We ran DFT (PBE) on Ta2NbN3 (space group Cm) (+1% biaxial strain in the (001) plane) and found that its ΔE vs. the undeformed cell is 4.718 meV/atom and its mean biaxial stress (tension positive) is 6.685 GPa. We ran GFN1-xTB (tight binding) on wurtzite BeTe ([11-20] axis strained uniaxially by +0.75%) and found that its ΔE vs. the undeformed cell is 0.572 meV/atom and its uniaxial stress (+ tensile, − compressive) is 1.127 GPa. We ran DFT (PBEsol) on AlGaIn2O6 (space group Cm) ((001) in-plane biaxial strain of -1%) and found that its ΔE vs. the undeformed cell is 1.872 meV/atom and its mean biaxial stress (tension positive) is -2.239 GPa. We ran DFT (r2SCAN) on Zn6S5Se (space group P-4m2) (uniaxial ε_[110] = +4.5%, ε⊥ = 0) (remark: doubtful: it includes the strain energy of another functional's geometry) and found that its ΔE vs. the undeformed cell is 5.378 meV/atom. When a sheet of GaAlTe2 (+1.6% biaxial strain in its plane) is calculated with DFT (PBEsol), the ΔE vs. the undeformed cell is 3.982 meV/atom and the avg. in-plane σ2D (tension > 0) is 1.163 N/m. When a sheet of AlSe (+0.75% uniaxial strain along a shortest lattice vector) is calculated with CHGNet 0.3.0+D3(BJ) (machine-learned potential), the ΔE vs. the undeformed cell is 0.195 meV/atom and the 2D uniaxial stress σ (positive in tension) is 0.219 N/m. We ran PET-OMAD-S+D3(BJ) (machine-learned potential) on Ga5AlP3As3 (space group Pm) (+3.6% biaxial strain in the (010) plane, other dimensions held) and found that its ΔE vs. the undeformed cell is 28.92 meV/atom and its mean biaxial stress (tension positive) is 5.755 GPa. We ran CHGNet 0.3.0 (machine-learned potential) on GeSi3O8 (space group P2/m) ((010) in-plane biaxial strain of +2%) and found that its ΔE vs. the undeformed cell is 7.960 meV/atom and its mean biaxial stress (tension positive) is 7.391 GPa. When tetragonal perovskite TiPbO3 ((001) in-plane biaxial strain of +3%) is calculated with DFT (LDA), the ΔE vs. the undeformed cell is 15.60 meV/atom and the mean biaxial stress (tension positive) is 7.199 GPa. We ran DFT (LDA) on Pb4Te3Se (space group Pm-3m) ([110] axis strained uniaxially by -1%) and found that its ΔE vs. the undeformed cell is 0.467 meV/atom and its uniaxial stress (+ tensile, − compressive) is -0.518 GPa. We ran PET-OMat-S (machine-learned potential) on Si5C4Ge (space group Cm) ([100], [010] shear strain component = +6.75%) and found that its ΔE vs. the undeformed cell is 16.45 meV/atom and its shear stress τ is 6.100 GPa. When CaLiSb (space group P4/nmm) (+3% biaxial strain parallel to (001), zero out-of-plane strain) is calculated with WC, the ΔE vs. the undeformed cell is 13.10 meV/atom and the mean biaxial stress (tension positive) is 2.626 GPa. When TiZrBa2O6 (space group Fm-3m) (uniaxial ε_[110] = +1.5%, ε⊥ = 0) is calculated with DFT (PBEsol), the ΔE vs. the undeformed cell is 2.838 meV/atom and the uniaxial stress (+ tensile, − compressive) is 4.442 GPa. When Ca5Ga2As6 (space group Pbam) (+2.4% biaxial strain in the (100) plane, other dimensions held) is calculated with DFT (PBEsol), the ΔE vs. the undeformed cell is 10.68 meV/atom and the mean biaxial stress (tension positive) is 2.980 GPa. When Ge7Si (space group P3m1) ((0001) in-plane biaxial strain of +2%) is calculated with DFT (PBE), the ΔE vs. the undeformed cell is 8.044 meV/atom and the mean biaxial stress (tension positive) is 2.667 GPa. When GaTa2Sc2As (space group F222) ((010) in-plane biaxial strain of +0.8%) is calculated with DFT (PBE), the ΔE vs. the undeformed cell is 1.569 meV/atom and the mean biaxial stress (tension positive) is 1.710 GPa. When AlIn5P6 (space group P-4m2) ([001] axis strained uniaxially by -2.4%) is calculated with GFN1-xTB (tight binding), the ΔE vs. the undeformed cell is 2.050 meV/atom and the uniaxial stress (+ tensile, − compressive) is -1.040 GPa. When W2AuAl5 (space group P4/mmm) (+1% biaxial strain in the (001) plane) is calculated with PET-MAD-S 1.6 (machine-learned potential), the ΔE vs. the undeformed cell is 3.925 meV/atom and the mean biaxial stress (tension positive) is 3.901 GPa. We ran CHGNet 0.3.0 (machine-learned potential) on MoCrSi2 (space group P21) (-1.6% biaxial strain in the (100) plane) and found that its ΔE vs. the undeformed cell is 2.465 meV/atom and its mean biaxial stress (tension positive) is -1.918 GPa. When GeSiN2O (space group P2_1) ([010] axis strained uniaxially by -2%) is calculated with DFT (PBEsol), the ΔE vs. the undeformed cell is 4.397 meV/atom and the uniaxial stress (+ tensile, − compressive) is -5.067 GPa. When TiZrHf2O8 (space group C222) ((001) in-plane biaxial strain of +2.4%) is calculated with PET-OMAD-S (machine-learned potential), the ΔE vs. the undeformed cell is 8.471 meV/atom and the mean biaxial stress (tension positive) is 4.268 GPa. When GeSi3C4 (space group P3m1) ((0001) in-plane biaxial strain of -0.5%) is calculated with PET-OMat-S (machine-learned potential), the ΔE vs. the undeformed cell is 0.918 meV/atom and the mean biaxial stress (tension positive) is -2.731 GPa. When ZnMg2CdS3Se (space group Cm) (+2.4% biaxial strain parallel to (001), zero out-of-plane strain) is calculated with SevenNet-0+D3(BJ) (machine-learned potential), the ΔE vs. the undeformed cell is 9.878 meV/atom and the mean biaxial stress (tension positive) is 2.719 GPa. We ran MACE-MPA-0 (machine-learned potential) on Al2AsSb (space group P-4m2) (+1% biaxial strain in the (001) plane) and found that its ΔE vs. the undeformed cell is 1.217 meV/atom and its mean biaxial stress (tension positive) is 0.731 GPa. We ran rev-vdW-DF2 on Ge4SSe3 (space group Pm) (-2.4% biaxial strain in the (001) plane) and found that its ΔE vs. the undeformed cell is 9.262 meV/atom and its mean biaxial stress (tension positive) is -2.798 GPa. When tetragonal TiCaO3 perovskite ((001) in-plane biaxial strain of +1.2%) is calculated with DFT (PBE), the ΔE vs. the undeformed cell is 2.765 meV/atom and the mean biaxial stress (tension positive) is 3.433 GPa. We ran PET-MAD-S 1.6 (machine-learned potential) on MgO ([111] axis strained uniaxially by +3%) and found that its ΔE vs. the undeformed cell is 9.290 meV/atom and its uniaxial stress (+ tensile, − compressive) is 10.61 GPa. When Sn2GeTe3 (space group P-3m1) (uniaxial ε_[1-100] = +2.4%, ε⊥ = 0) is calculated with PET-OMAD-S (machine-learned potential), the ΔE vs. the undeformed cell is 3.928 meV/atom and the uniaxial stress (+ tensile, − compressive) is 1.729 GPa. When Co5Ru (space group Amm2) ((100) in-plane biaxial strain of -3%) is calculated with DFT (PBEsol) (remark: doubtful), the ΔE vs. the undeformed cell is 36.43 meV/atom. When InAlPSb (space group P3m1) (-0.8% biaxial strain in the (10-10) plane) is calculated with SevenNet-l3i5 (machine-learned potential), the ΔE vs. the undeformed cell is 0.936 meV/atom and the mean biaxial stress (tension positive) is -0.676 GPa. When IrSrBaO4 (space group I4mm) ((001) in-plane biaxial strain of -1.2%) is calculated with MACE-MPA-0 (machine-learned potential), the ΔE vs. the undeformed cell is 2.893 meV/atom and the mean biaxial stress (tension positive) is -2.618 GPa. We ran DFT (PBE) on Sc5AlN6 (space group C2/m) (+2% biaxial strain in the (001) plane) and found that its ΔE vs. the undeformed cell is 11.01 meV/atom and its mean biaxial stress (tension positive) is 8.075 GPa.